Simulation summary

## Si, Fe_i-Zn_Si, charge 0, spin 2, about Cs symmetry, nucleus: Si with 3 Si at 2.35 to 2.39 Å, 1 Zn at 2.47 Å and 1 Fe at 2.56 Å, 2.56 Å from the atom with the most spin, mean of 2 alike
DD-PBE0 on HSE06 geometries results
remark: the isotropic part lacks core polarization
isotropic ²⁹Si hyperfine coupling a: -14.1 MHz
axial ²⁹Si hyperfine coupling b (A∥ = a + 2b): -4.35 MHz